| Formula | Space group | Case | observed | Theory | Result |
|---|---|---|---|---|---|
| MgCdCu₂O₄ | Pm, #6 | - | - | GGA-PBEsol | calculated band gap 0.0 eV |
| NaCl-type HfC | - | +0.5% biaxial strain in the (001) plane | unstrained HfC (NaCl type, Fm-3m): density = 12.6 g/cm³ | GGA-PBEsol | density 12.86 g/cm³; mean distance to the nearest neighbour 2.298 Å; shortest distance from Hf to its first shell of neighbours 2.298 Å; longest distance from Hf to its first shell of neighbours 2.314 Å; strain normal to the (001) plane -0.197 % |